DFT results

A neutral Ga-on-P antisite (site 3 of 7) in Ga4Al4NP7 in Cm (32-atom cell, from the pure elements) was studied in r²SCAN (remark: doubtful), where its defect formation energy equals 2.7 eV. A neutral Br-site vacancy in Rb2PdI2Br4 in I4/mmm (36-atom simulation cell, with respect to the elemental phases) was studied in AM05 (remark: doubtful: it includes the strain energy of another functional's geometry), where its defect formation energy equals 1.2 eV. A neutral Ir self-interstitial in BaScIrO6 in P312 (27-atom simulation cell, with respect to the elemental phases) was studied in LDA (remark: doubtful: it includes the strain energy of another functional's geometry), where its defect formation energy equals -0.8 eV. Within rev-vdW-DF2, a neutral Sb-on-Pd antisite defect (site 3 of 3) in Ca2Pd3Sb4 in I4/mmm (36-atom simulation cell, with respect to the elemental phases) (remark: doubtful: it includes the strain energy of another functional's geometry) is found to have a defect formation energy of 2.2 eV. A neutral Ga-on-P antisite defect (next to 3 B) in GaB3N2P2 in Cm (32-atom simulation cell, with respect to the elemental phases) was studied in LDA (remark: doubtful: it includes the strain energy of another functional's geometry), where its defect formation energy equals 1.4 eV. Within GGA-PBEsol, a neutral Rh-site vacancy in LaScRhSi2 in I-4m2 (25-atom simulation cell, with respect to the elemental phases) is found to have a defect formation energy of 2.7 eV. Within MACE-MPA-0 (machine-learned potential), a neutral Ir-site vacancy (site 2 of 2) in BaIr in P63/mmc (32-atom supercell, Ir-rich conditions) is found to have a defect formation energy of 0.9 eV. A neutral Nb-on-W antisite defect in NbW2Mo5 in I4/mmm (32-atom simulation cell, with respect to the elemental phases) was studied in r2SCAN+D3(BJ), where its defect formation energy equals -0.3 eV. Within GGA-PBEsol, a neutral Al-on-Cu antisite (next to 4 Al, 2 Cu and 2 V) in VCu5Al2 in Pmmm (32-atom cell, from the pure elements) is found to have a defect formation energy of 0.2 eV. A neutral O self-interstitial in K2SrCd2O4 in C2/m (27-atom simulation cell, with respect to the elemental phases) was studied in optB88-vdW, where its defect formation energy equals 0.0 eV. Within PET-OMat-S (machine-learned potential), a neutral Se-site vacancy (site 2 of 4) in TaMo3Se4Te4 in P1 (24-atom simulation cell, with respect to the elemental phases) (remark: doubtful: it includes the strain energy of another functional's geometry) is found to have a defect formation energy of 2.9 eV. A neutral Ta vacancy in Ta3Mo5 in Im-3m (32-atom cell, Ta-rich) was studied in r²SCAN, where its defect formation energy equals 5.0 eV. Within PET-MAD-S 1.6 (machine-learned potential), a neutral Al-site vacancy in InAlBSb3 in Imm2 (30-atom simulation cell, with respect to the elemental phases) is found to have a defect formation energy of 2.0 eV. A neutral Ti-on-Au antisite defect in Ti3AuH3 in Pm-3n (28-atom simulation cell, with respect to the elemental phases) was studied in GGA-PBEsol, where its defect formation energy equals 1.6 eV. A neutral Ag-on-Al antisite in Ag2AlTe3 in Cc (36-atom cell, from the pure elements) was studied in r²SCAN (remark: doubtful: it includes the strain energy of another functional's geometry), where its defect formation energy equals 2.0 eV. A neutral B interstitial defect in HfCuAl5 in P4/mmm (28-atom simulation cell, with respect to the elemental phases) was studied in PET-OMAD-S (machine-learned potential), where its defect formation energy equals 1.0 eV. A neutral Au-on-Sn antisite defect in AgAuSn in F-43m (24-atom simulation cell, with respect to the elemental phases) was studied in r2SCAN+SOC (remark: doubtful: it includes the strain energy of another functional's geometry), where its defect formation energy equals 0.9 eV. A neutral As self-interstitial in La2Pd4GeAs3 in P-4m2 (30-atom simulation cell, with respect to the elemental phases) was studied in r2SCAN+SOC (remark: doubtful: it includes the strain energy of another functional's geometry), where its defect formation energy equals 2.4 eV. Within SevenNet-l3i5 (machine-learned potential), a neutral H interstitial defect in plutonium(III) oxide in P-3m1 (30-atom supercell, O-rich conditions) is found to have a defect formation energy of 0.8 eV. A neutral O-site vacancy (site 1 of 3) in PdTe2O5 in C2/c (32-atom simulation cell, with respect to the elemental phases) was studied in SevenNet-l3i5 (machine-learned potential), where its defect formation energy equals 1.8 eV. Within mBEEF, a neutral Pt-site vacancy (site 1 of 7) in Pt11Al5 in P2/m (32-atom supercell, Pt-rich conditions) (remark: doubtful: it includes the strain energy of another functional's geometry) is found to have a defect formation energy of 2.3 eV. Within r²SCAN, a neutral In-site vacancy (site 1 of 2) in ZrIn3 in I4/mmm (36-atom supercell, In-rich conditions) is found to have a defect formation energy of 1.8 eV. A neutral Se-on-S antisite defect (next to 1 Ta and 2 W) in TaW3S4Se4 in Pmm2 (24-atom simulation cell, with respect to the elemental phases) was studied in rev-vdW-DF2, where its defect formation energy equals 0.6 eV. Within BEEF-vdW, a neutral Pt-on-Cu antisite defect (site 1 of 2) in PtCu6Zn in P4/mmm (32-atom simulation cell, with respect to the elemental phases) (remark: doubtful: it includes the strain energy of another functional's geometry) is found to have a defect formation energy of 0.0 eV.